According to DFT (r2SCAN), indium at the tin position (In$_{Sn}$) in Cu$_3$Sn [P6$_3$/mmc] (1/6 substitution) has a DOS within ~0.4 eV of E$_F$ of 0.260 states/eV per atom.

According to DFT-LDA, gallium at the germanium position (Ga$_{Ge}$) in GeSi$_2$C$_2$Sn [P3m1] (1/4 substitution) has a DOS within ~0.4 eV of E$_F$ of 0.130 states/eV per atom.

According to DFT (PBEsol), Lu substituting for Ba in BaSrPt2As2 [P-3m1] (1 in 4) has a DOS within ~0.4 eV of E$_F$ of 0.469 states/eV per atom.

At the PBE+D3(BJ) level, NbMoSe4 [Pmmn] (remark: doubtful) shows a DOS within ~0.4 eV of E$_F$ of 0.494 states/eV per atom.

At the DFT (PBEsol) level, a neutral tungsten antisite on the silicon site (W$_{Si}$) (site 2 of 3) in HfWSn$_2$Si$_4$O$_{16}$ [P-4m2] (24 atoms per supercell) shows a DOS within ~0.4 eV of E$_F$ of 0.229 states/eV per atom.

At the DFT (r2SCAN) level, a neutral vacant nickel site (Va$_{Ni}$) in nickeline (NiAs) (32 atoms per supercell) shows a DOS within ~0.4 eV of E$_F$ of 0.534 states/eV per atom.

According to DFT (PBEsol), silver at the copper position (Ag$_{Cu}$) in AuCuSb$_2$ [P-3m1] (1/9 substitution) (remark: doubtful: the k-mesh, or the interpolation on it, may be too coarse) has a DOS within ~0.4 eV of E$_F$ of 0.402 states/eV per atom.

At the DFT (r2SCAN) level, TiNb$_3$Al$_2$C$_2$ [P3m1] shows a DOS within ~0.4 eV of E$_F$ of 0.348 states/eV per atom.

At the DFT-LDA level, PdNi3GeSi [P21/m] shows a DOS within ~0.4 eV of E$_F$ of 0.453 states/eV per atom.

According to DFT (PBE), oxygen at the nitrogen position (O$_{N}$) in Ti$_3$CN$_2$ [P-3m1] (1/8 substitution) has a DOS within ~0.4 eV of E$_F$ of 0.393 states/eV per atom.

At the vdW-DF2 level, a neutral vacant titanium site (Va$_{Ti}$) in Ti$_2$CN [R-3m] (28 atoms per supercell) shows a DOS within ~0.4 eV of E$_F$ of 0.220 states/eV per atom.

At the DFT (PBEsol) level, As substituting for Ge in GeCSi6 [R3] (1 in 4) (remark: doubtful) shows a DOS within ~0.4 eV of E$_F$ of 0.208 states/eV per atom.